Simulation summary

r²SCAN+D3(BJ) predicts that tetragonal Ta2Te (P4/nmm) has a density of states within about 0.2 eV of the Fermi level of 0.701 states/eV per atom.

PBEsol+D3(BJ) gives trigonal Ca3S2Te (P-3m1) a formation energy of -2.1 eV/atom.

PET-OMat-S (machine-learned potential) gives rhombohedral In3GaAs3Sb (R3m) a bulk modulus of 47 GPa.

DFT (r2SCAN) gives tetragonal Cr2In (I4/mmm) a density of states within about 0.2 eV of the Fermi level of 0.773 states/eV per atom and a mean Fermi velocity of 3.381 10⁵ m/s.

optPBE-vdW gives tetragonal LaScCu2O2Te2 (P4mm) an electron effective mass of 0.94 m_e.

DFT (r2SCAN) predicts that rhombohedral BaRuPb2O6 (R-3) has a density of 7.806 g/cm³, a mean distance to the nearest neighbour of 2.106 Å, a lattice constant a of 6.338 Å, a lattice constant c of 13.74 Å and a mean distance from the Ba site to its 6 nearest neighbours of 2.635 Å.

SevenNet-l3i5 (machine-learned potential) predicts that cubic TiNi4Pt (F-43m) has a lowest optical phonon at the zone centre (negative if imaginary) of 84.14 cm⁻¹.

EAM (force field) predicts that CoAl5 (Pmmm) has a bulk modulus of 86 GPa.

PBEsol+D3(BJ) gives orthorhombic LaLuAg2Cu2Zn6 (Imm2) (remark: doubtful: it includes the strain energy of another functional's geometry) an energy of mixing from LaAgCuZn3 and LuAgCuZn3 in the P-6m2 structure of 7.318 meV/atom.

hybrid DFT (HSE06) gives tetragonal NbCu2Ag (P4/mmm) a lowest optical phonon at the zone centre (negative if imaginary) of 89.81 cm⁻¹.

DFT-PBEsol gives orthorhombic Ta5Pt (Cmmm) (on the lattice of V5Pt) (remark: without LO-TO splitting) a highest zone-center phonon of 282 cm-1.

DFT-PBEsol gives cubic ScTiCo4 (F-43m) a density of states within about 0.2 eV of the Fermi level of 1.099 states/eV per atom, a shear modulus (Hill average) of 97.02 GPa, a Young's modulus (Hill average) of 251.3 GPa, an elastic constant C11 of 301.4 GPa, an elastic constant C12 of 155.6 GPa and an elastic constant C44 of 117.5 GPa.

WC gives tetragonal YAuP2 (I-4m2) a density of states within about 0.2 eV of the Fermi level of 0.398 states/eV per atom and a mean Fermi velocity of 4.389 10⁵ m/s.

PBEsol+D3(BJ) predicts that Mg3ZnSTe3 (R3m) has a volume of 29 Å³/atom.

DFT (r2SCAN) predicts that MgZn3O4 (R-3m) has a volume of 10 Å³/atom.

PBEsol+D3(BJ) predicts that chalcopyrite LiInTe2 (I-42d) has a volume of 31 Å³/atom.